DFT results

Zr2SSe3 [#8], Se(S)^{0}, 36-atom simulation cell, with respect to the elemental phases
functional: DFT-LDA
remark: doubtful: it includes the strain energy of another functional's geometry
defect formation enthalpy ΔHf: 0.46 eV

LuInScAlO6 [#146], In(Al)^{0}, 40-atom simulation cell, with respect to the elemental phases
functional: PET-OMat-S+D3(BJ) (machine-learned potential)
defect formation enthalpy ΔHf: 3.88 eV

TiNbO4 [#113], V(Ti)^{0}, 24-atom simulation cell, with respect to the elemental phases
functional: DFT-LDA
remark: doubtful
defect formation enthalpy ΔHf: 4.46 eV

LaSi2NbO8 [#119], V(Si)^{0} (site 2 of 2), 36-atom simulation cell, with respect to the elemental phases
functional: r2SCAN meta-GGA
remark: doubtful: it includes the strain energy of another functional's geometry
defect formation enthalpy ΔHf: 9.82 eV

InGaN2 [#115], In(Ga)^{0}, 32-atom simulation cell, with respect to the elemental phases
functional: DFT (PBE)
defect formation enthalpy ΔHf: 1.06 eV

In2Ga3AlSb6 [#1], In(Sb)^{0} (site 1 of 6), 24-atom simulation cell, with respect to the elemental phases
functional: SCAN
remark: doubtful: it includes the strain energy of another functional's geometry
defect formation enthalpy ΔHf: 0.98 eV

CuAu-I AlGaAs2, As(Ga)^{0}, 32-atom simulation cell, with respect to the elemental phases
functional: MACE-MPA-0 (machine-learned potential)
defect formation enthalpy ΔHf: 1.53 eV

Hf3Ti2Ga3 [#193], Ga(Hf)^{0}, 32-atom simulation cell, with respect to the elemental phases
functional: r2SCAN meta-GGA
remark: doubtful: it includes the strain energy of another functional's geometry
defect formation enthalpy ΔHf: 1.35 eV

TaNbO5 [C2/m], neutral Nb vacancy, 28-atom cell, from the pure elements
functional: DFT (PBE)
defect formation enthalpy ΔHf: 12.53 eV

Ti4NbN5 [#166], Ti(Nb)^{0}, 40-atom simulation cell, with respect to the elemental phases
functional: PET-OMat-S (machine-learned potential)
defect formation enthalpy ΔHf: -1.59 eV

Si5C3Ge2 [#8], Ge(Si)^{0} (site 5 of 5), 30-atom simulation cell, with respect to the elemental phases
functional: PBE+D3(BJ)
remark: doubtful: it includes the strain energy of another functional's geometry
defect formation enthalpy ΔHf: 0.54 eV

tetragonal lead titanate [#99], V(O)^{0} (next to 1 Ti), 30-atom simulation cell, with respect to the elemental phases
functional: DFT (PBE)
remark: doubtful: it includes the strain energy of another functional's geometry
defect formation enthalpy ΔHf: 4.76 eV

LiNbO3-type magnesium metasilicate, V(Si)^{0}, 40-atom simulation cell, with respect to the elemental phases
functional: DFT (PBEsol)
defect formation enthalpy ΔHf: 13.56 eV

tetragonal BaTiO3 [P4mm], neutral Ti vacancy, 30-atom cell, from the pure elements
functional: MACE-MPA-0 (machine-learned potential)
defect formation enthalpy ΔHf: 13.47 eV

rocksalt zirconium nitride [#225], B(i)^{0}, in the zirconium-rich limit, using a cell of 32 atoms
functional: DFT (PBEsol)
defect formation enthalpy ΔHf: 3.93 eV

TaTi3Se8 [#164], V(Se)^{0} (site 2 of 4), 36-atom simulation cell, with respect to the elemental phases
functional: optB88-vdW
remark: doubtful: it includes the strain energy of another functional's geometry
defect formation enthalpy ΔHf: 2.26 eV